Computed values

| formula | space group | case | functional | remark | highest Γ-point phonon frequency [cm^-1] |
|---|---|---|---|---|---|
| Pb₂GeSi₇ | Imm2 | - | PET-OMAD-S (machine-learned potential) | without LO-TO splitting | 451 |
| CdPSe3 | R-3 | - | MACE-MPA-0+D3(BJ) (machine-learned potential) | without LO-TO splitting | 458 |
| RhRu₂ | P6̄m2 | - | PET-OMat-S (machine-learned potential) | without LO-TO splitting | 261 |
| SnAlCuSe₄ | I4̄ | under biaxial strain of -2% in the (001) plane | PBEsol | without LO-TO splitting | 358 |